Simulation summary

| formula | space group | system | method | remark | result |
|---|---|---|---|---|---|
| TiCoGeSi | Pmn21 | - | PBEsol+DMFT | - | calculated bandgap 0.00 eV |
| TiPd | P21/m | (010) face, 11.3 Å thick film | r2SCAN | - | surface formation energy 1.95 J/m2 |
| BaSr3Zn8Al2Sn6 | Fmm2 | - | HSE06 | doubtful | electronic density of states near the Fermi level (within about 0.4 eV) 0.177 states/eV per atom |
| LaBiAl2O6 | R3 | neutral Bi-on-Al antisite (site 2 of 2), 40-atom cell, from the pure elements | r²SCAN+D3(BJ)-ATM | - | formation energy E_f 9.95 eV |